[rev-vdW-DF2] reaction Ru(EtCp)2* → Ru(EtCp)* + (EtCp)* on Ru(10-11) (remark: this method missed its lab check; the saddle is mainly another motion than the bond's breaking): activation barrier relative to the adsorbed reactant = 1.39 eV, E_a,app (from the gas-phase reactant) = -0.28 eV
[rev-vdW-DF2] decomposition of surface-bound MoCl₄ to surface-bound MoCl₃ and chlorine adatom on Mo(321) (remark: this method missed its lab check; it probably has a faster way to split; a reactant or product has no intact minimum; further bonds break past the saddle): activation barrier relative to the adsorbed reactant = 0.06 eV, E_a,app (from the gas-phase reactant) = -5.91 eV